crystal, symmetry, system, theory, remark, result, measured
BrCl, "Cmcm, #63", "(100) biaxial strain, ε∥ = +1%, ε⊥ = 0", PBEsol+D4, doubtful: it relaxed to a cell whose proportions differ from the given one's by over 8%, strain energy per atom 0.593 meV/atom; mean in-plane stress (negative in compression) 0.340 GPa, -
Pb₃P₄, "P4̄3m, #215", -, DFT-LDA, -, average DOS within approximately ±0.2 eV of the Fermi level 0.101 states/eV per atom; polycrystalline shear modulus in the Voigt-Reuss-Hill approximation 23.76 GPa; Hill Young's modulus EH 58.81 GPa; C11 60.75 GPa; C12 25.61 GPa; C44 29.08 GPa, -
BiZnI, "Cmcm, #63", -, PET-OMat-S+D3(BJ) (machine-learned potential), -, B0 21 GPa, -
ScBa₂O₃F, "P4/nmm, #129", -, PET-OMat-S (machine-learned potential), -, mean atomic volume 17.4 A^3/atom, -
KCaAs, P4/nmm, -, WC, -, ΔEf -0.95 eV/atom, -
InPtCu₂, "I4/mmm, #139", -, SG4, -, mean atomic volume 14.4 A^3/atom, -
ordered In₀.₂₅Ga₀.₂₅Al₀.₅N, "P4̄2m, #111", "(110) biaxial strain, ε∥ = +2.4%, ε⊥ = 0", r2SCAN meta-GGA, -, strain energy per atom 17.96 meV/atom; mean in-plane stress (negative in compression) 9.910 GPa, -
BaFBr, "P6̄m2, #187", -, r2SCAN meta-GGA, -, crystal density 4.876 g/cm³; average distance from each atom to its closest neighbor 2.864 angstrom; lattice parameter along the a axis 4.419 angstrom; cell length c 4.757 angstrom; ⟨d⟩ from the Br site to its 12 NNs 3.488 angstrom, BaFBr (P4/nmm): density 4.96 g/cm³ (291 K)
RbF₂, "I4/mmm, #139", "+3% [100] uniaxial strain, lateral dimensions fixed", HSE06 hybrid DFT, without LO-TO splitting, ω_max(Γ) 430 cm⁻¹, -
ordered Mg₀.₂₅Hg₀.₅Zn₀.₂₅Te, "R3m, #160", -, r2SCAN meta-GGA, -, min. optical phonon freq. at Γ (imag. as negative) 17.90 cm⁻¹, -
MgZn5S3Te3, P3m1, -, DFT (PBEsol), -, min. optical phonon freq. at Γ (imag. as negative) 27.16 cm⁻¹; Tr(κL)/3 at 300 K 5.386 W/(m·K); lattice thermal conductivity perpendicular to the c axis at 300 K 6.277 W/(m·K); isotropic average of the lattice thermal conductivity tensor at 300 K in the absence of isotopic disorder 5.559 W/(m·K), -
NaLa2TaS4O2, P1, -, r2SCAN meta-GGA, -, crystal density 4.959 g/cm³; average distance from each atom to its closest neighbor 2.293 angstrom; lattice parameter along the a axis 5.984 angstrom; b lattice parameter 6.597 angstrom; cell length c 6.696 angstrom; average O nearest-neighbor distance 1.949 angstrom, -
SnInAgHf, "Pmmm, #47", -, r²SCAN+SOC, -, ΔEf -0.13 eV/atom, -
BiFr₄AsP₄, "Fmm2, #42", -, MN12-SX, -, calculated energy band gap 0.53 eV, -
Ta2GaB, P63/mmc, -, HSE06 hybrid DFT, -, calculated energy band gap 0.00 eV, -
GaZn₂Ca₃, "P4/mmm, #123", "(100) biaxial strain, ε = +1%", MS-B86bl, -, average DOS within approximately ±0.2 eV of the Fermi level 0.550 states/eV per atom; strain energy per atom 1.391 meV/atom; mean in-plane stress (negative in compression) 0.792 GPa, -